DFT results

Crystal	Space group	System	Method	Result
iron silicide Fe10Si	C2/m, No. 12	(100) slab, 9.9 Å slab	HSE06	magnetic moment per atom 2.6 Bohr magnetons per atom
Sc2NiPtCu2Sn2	P-4m2, No. 115	-	r2SCAN	calculated band gap Eg 0.0 eV